Calculated properties

At the r²SCAN level, a Ga atom (with a share of the trapped electrons; neighbours O at 1.84, 1.90 and 2.03 Å; nearest metal Zn at 2.56 Å; 1.59 Å from the defect) at an O vacancy (charge 0; the missing O was bonded to 2 In, 1 Ga and 1 Zn; nearest metals Ga at 1.6 Å, In at 1.9 Å, Zn at 2.3 Å, In at 2.7 Å and Ga at 3.0 Å) in amorphous In-Ga-Zn-O (In:Ga:Zn = 1:1:2) (remark: a learned potential made the glass; includes a lasting rearrangement of the glass) shows a ns(defect) − ns(no defect) within the same atom's sphere of 0.09.

According to LAK on r2SCAN geometries, an O atom (bonded to 3 In and 1 Ga; to 3 In without the defect; 3.70 Å from the defect) at interstitial H (charge -1; as a hydroxyl; nearest metals Zn at 2.5 Å, Zn at 2.5 Å, In at 2.7 Å, Ga at 2.7 Å and Zn at 3.2 Å) in amorphous In-Ga-Zn-O (In:Ga:Zn = 2:1:3) (remark: such values missed their lab check; a learned potential made the glass; it may ionize in a larger cell; metals trap two of the electrons, and in HSE06 such forms are almost never as stable as charge +1) has a ¹⁷O quadrupolar coupling constant C_Q of -1.84 MHz.

According to HSE06 ΔSCF on r2SCAN geometries, the nearest metal to an H on metal at an O vacancy holding one H (charge -1; with two electrons trapped on metals) in amorphous In-Ga-Zn-O (In:Ga:Zn = 1:2:1) (remark: not checked against measurements; a learned potential made the glass; some sites may ionize in a larger cell; some sites include a lasting rearrangement of the glass; most sites are probably less stable than at charge +1) has a site-to-site variation (1σ) in the Zn 2p core-level shift across the 9 sites where the atom in question is Zn of 0.25 eV.

According to rev-vdW-DF2, the reaction CH3* → CH2* + H* on Al-terminated γ-TiAl(110) precovered with 10.2 CH3 per nm² (in-plane cell area 1.37 nm²) (remark: not checked against measurements; the surface itself rearranges; the layer rearranges into a lower form than its reference; the layer has a lower arrangement that the search missed; may include a further rebuilding of the surface) has a surface reaction energy ΔE, each adsorbate in its own cell of -1.06 eV.

According to LAK on r2SCAN geometries, a Ga atom (bonded to 5 O; 3.50 Å from the defect) at interstitial H (charge -1; as H on metal; nearest metals Ga at 1.6 Å, Ga at 2.8 Å, Ga at 2.9 Å, Ga at 3.0 Å and Ga at 3.2 Å) in Ga₂O₃ in the amorphous state (remark: such values missed their lab check; a learned potential made the glass; usually not the lowest form at this charge) has a quadrupole interaction constant C_Q of the ⁷¹Ga nucleus of 12.6 MHz.

At the r²SCAN level, Nb on Zr's site next to interstitial F in monoclinic ZrO2 (P21/c) (charge 0) (remark: such values missed their lab check) shows an initial-state O 1s core-level binding energy shift relative to the pristine crystal for an atom 3.5 Å from the defect center of 0.34 eV, an initial-state O 1s core-level binding energy shift relative to the pristine crystal for an atom 3.6 Å from the defect center of -0.16 eV, an initial-state O 1s core-level binding energy shift relative to the pristine crystal for an atom 3.9 Å from the defect center of 0.41 eV and an initial-state O 1s core-level binding energy shift relative to the pristine crystal for an atom 4.4 Å from the defect center of -0.35 eV.

At the r2SCAN+rVV10 level, the reaction Ca(CO)* + 2 F* → Ca vacancy + CaF2(CO)(g) at a top Ca atom (originally bonded to 7 F) on CaF₂(111) facet (surface area of 1.52 nm² per cell) (remark: not checked against measurements) shows an energy change on desorption of the etch product of 6.41 eV.

At the HISS level, substitutional N on an O site near the amorphous HfO₂/amorphous InGa₃Zn₂O₈ interface (site in the amorphous InGa₃Zn₂O₈ film, 0.1 Å off interface 1, bonds to 2 hafnium and 1 indium) (remark: one site in one model; the glass itself may hold the carrier; includes a wider rearrangement of the stack; not converged with the cell's size; the same calculation in HSE06 missed its lab check) shows a Fermi level above the amorphous InGa₃Zn₂O₈ VBM at which charge states +4 and +3 have equal formation energy of 3.06 eV, a Fermi level above the amorphous InGa₃Zn₂O₈ VBM at which charge states +3 and +2 have equal formation energy of 3.48 eV and a Fermi level above the amorphous InGa₃Zn₂O₈ VBM at which charge states +2 and -1 have equal formation energy of 3.41 eV.

At the HSE06 ΔSCF level, a Si atom (bonded to 1 Cl at 2.06 Å and 3 Si at 2.34 to 2.39 Å; bonded to the added Cl; 1.4 Å into the Si from the interface) at a Si dangling bond (backed by three Si) with added Cl (charge 0; 0.4 Å into the Si from the interface) in a stack of nitrided SiO2 on Si(001) (remark: atoms' shifts narrowly missed their lab check; one small model of the interface; the frozen core made Si's shifts 12% too large in test molecules) shows a Si 2p core-level shift relative to the same atom in the defect-free structure of 0.75 eV.

At the HSE06 on r2SCAN+rVV10 geometries level, Al-doped tetragonal (P42/nmc) HfO₂ with Al on 12.5% of cation sites and compensating vacancies on 3.12% of O sites (epitaxially strained to the (001) plane of the polar phase at -2% biaxial strain, in its own lowest-energy orientation, single Hf₂₈Al₄O₆₂ SQS) (remark: the same calculation in r2SCAN+rVV10 missed its lab check; a more distorted form of the stress-free polar phase is lower; the tetragonal cell is distorted, and is tetragonal only on average) shows an energy relative to the polar o-phase (Pca2_1) film of -72.4 meV per formula unit.

According to r2SCAN on HSE06 geometries, a complex of a sulfur substitutional on oxygen and a tin substitutional on hafnium (S_O–Sn_Hf) in monoclinic hafnium oxide (P2₁/c) (charge -1, spin 1/2, on the O site with 3 Hf at a mean 2.08 Å, about C1 symmetry, nucleus: O with 2 Hf at 2.01 to 2.09 Å and 1 Sn at 2.04 Å, 2.04 Å from the atom with the most spin) (remark: this charge is never the stable one; in a test radical the isotropic part was over 25% off the all-electron value) has a ¹⁷O isotropic hyperfine coupling constant of -40.9 MHz and a uniaxial hyperfine constant b of the oxygen-17 nucleus (A∥ = a + 2b) of -5.95 MHz.

According to LC-ωPBE-D3(BJ)/SMD//B3LYP-D4, the aqueous cleavage of the Si-Si bond of SiHF-Si on an edge of a ten-atom cage cut from silicon and capped with H, as on a (100) face (a cluster model of silicon) by acid hydrolysis with H3O⁺ (associative pathway, 3 additional explicit waters, etchant concentration 1 mol/L) (remark: this method missed its lab check; the change with temperature is unreliable; probably too high, as the hydronium must stay beside the bond) has a log10 of the reaction rate per bond in 1/s from the Eyring equation at 80 °C with 1 M etchant of -13.9 and a log10 of the reaction rate per bond in 1/s from the Eyring equation at 160 °C with 1 M etchant of -11.0.

At the r2SCAN+rVV10 + SOC level, Ti substituting for W in free-standing monolayer 2H-WTe₂ (remark: such values missed their lab check) shows a (-1/0) defect level above the top of the valence band of 0.36 eV, a (-1/0) defect level below the bottom of the conduction band of 0.49 eV, an ε(0/-1) vs. vacuum of -4.23 eV, a (-2/-1) defect level above the top of the valence band of 0.97 eV, a (-2/-1) defect level below the bottom of the conduction band of -0.12 eV and an ε(-1/-2) vs. vacuum of -3.62 eV.

At the HSE level, the F_O defect in a-In-Zn-O (In/Zn = 1/1) (at an O site with original bond lengths of 1.87 and 1.95 Å (Zn–O) and 2.03 Å (In–O)) (remark: a learned potential made the glass; not checked against measurements; one site in one model) shows a Fermi level, counted upwards from the conduction band minimum, at which the ion takes two electrons and parts into a neutral O vacancy and a distant ion (charge +1) of 0.28 eV.

At the GGA-PBEsol level, the band of the bend of OH bonded to Si (mixed with the Si-O stretch of OH bonded to Si; motion of the slab's own bonds; one mode per cell) at the reacting site before the step O-H* + Hf(MeCp)2Me(OMe) → O-Hf(MeCp)2Me* + MeOH on alpha-cristobalite SiO₂ (101) surface carrying 4.9 × 10¹⁴ single silanols/cm² (in-plane cell area of 1.6 nm²) (remark: not checked against measurements) shows an infrared band strength per cell for out-of-plane polarisation of 19 km/mol.

According to r2SCAN+rVV10, a surface Zn atom (bonded to 3 O; 1.4 Å below the adsorbate-free surface's top heavy atom) beside reacted SiH3(NiPr2) (split into C6H16NSi (on O) and H (on Zn)) on hydroxyl-terminated wurtzite ZnO(0001) with bridging OH at a surface density of 5.6 nm⁻² (surface concentration Γ = 0.92 nm⁻²) (remark: the slab has an unscreened polarization field; other products may be lower) has a distance from Zn to its nearest bonded O neighbour of 1.93 Å and a largest bond length d(Zn–O) of 1.96 Å.

According to r2SCAN+rVV10, (0001)-oriented wurtzite Ga₀.₆₇Sc₀.₃₃N between short-circuited (110)-oriented CoAl electrodes (8 cation planes thick, ordered alloy with zigzag chains of the rarer cation, CsCl-type CoAl strained to fit the film, abrupt single-domain model, at the interface that the polarization points away from) (remark: not checked against measurements; the electrode is strained by up to 6.6%) has an interface distance d from the film's terminal cations to the electrode's first atomic layer of 2.53 Å, a buckling of the interfacial electrode plane of 0.25 Å, an electrode Bader charge (half nearest the interface) of 4.92 e/nm², an average Bader charge of the film's outermost N atoms of -1.69 e and a maximum vertical offset Δz of the film's N from its outermost cations (positive toward the electrode) of 0.94 Å.

According to r2SCAN + T-matrix, a vacancy on In's site in bixbyite In2O3 (Ia-3) (S6-symmetric In site, charge -3) (remark: not checked against measurements; the defect's scattering is probably a little low; a charged defect's resonance can depend on the cell's size; a lower structure may have been missed; this charge state may not be the stable one) has a frequency of the lowest phonon-scattering resonance, sharp or broad, determined from scattering phase shifts of 3.9 THz.

At the RPBE//rev-vdW-DF2 level, the reaction Al(CH3)2Cl* → Al(CH3)2* + Cl* on Al-terminated Al3Ta(110) precovered with 8.6 CH3O per nm² (1.4 nm² cell) (remark: the layer has a lower arrangement that the search missed; the saddle has no imaginary mode on a rigid slab; the surface itself rearranges; the layer rearranges into a higher form than its reference, and a lower one may exist; it binds differently on the clean surface; the clean surface's value is doubtful) shows a ΔEa,app (covered − clean), with gas-phase reference states of 4.14 eV.

According to r2SCAN+rVV10, a rearranged form of bare C54-TiSi2(001), after adsorbing 11.5 I per nm² (1.57 nm² cell) (remark: a rebuilt layer, which a real surface needn't reach) has a WF of 5.25 eV and a work function shift with respect to the unmodified surface of 0.75 eV.

According to HSE06 ΔSCF on r2SCAN+rVV10 geometries, a Ti atom (bonded to 4 Cl, and to 2 O of the surface) of intact adsorbed TiCl4 on clean anatase TiO₂(101) surface (surface concentration Γ = 0.86 nm⁻²) (remark: not checked against measurements; less sure for a transition metal in a compound) has a shift in Ti 2p3/2 core ionisation energy relative to titanium attached to 4 Cl in TiCl₄ gas of -1.41 eV.

According to HSE06-D3(BJ)//r2SCAN+rVV10, the etch step (*Si)SiF3 + F(g) → *Si• + SiF4(g) (F• breaking the last Si-Si back bond) on Si(111), with one H on each top Si atom (1.15 nm² cell) (remark: not checked against measurements; its electronic state is in doubt) has a reaction energy before product desorption, relative to the separated reactants of -3.77 eV and a desorption energy of the volatile product of 0.27 eV.

According to GGA-PBEsol, the step running along the [1-12] direction on the (110) facet of iridium (Fm-3m) (6-fold coordinated Ir atom (neighbors within 3.25 Å) on the stepped (5 3 -1) surface with 4.4 Å wide terraces and unreconstructed single-layer steps) has an outward displacement from the bulk position normal to the vicinal surface of -0.21 Å, a mean bond strain with respect to the bulk crystal of -3.8 % and an εd − EF (occupied states only) of -2.83 eV.

At the HSE06 on r2SCAN geometries level, a Ga atom (bonded to 4 O at 1.81 to 1.88 Å) (the higher in coupling of 2 such) in amorphous In-Ga-Zn-O (In:Ga:Zn = 1:4:1) (quenched structure 4, no defects) (remark: such values missed their lab check; a learned potential made the glass) shows a quadrupole interaction constant C_Q of the ⁷¹Ga nucleus of 24.2 MHz.